First-principles data

1. Bi2Ge2PoTe4 (space group R3m): r2SCAN+D4 V/N 32.0 Å3/atom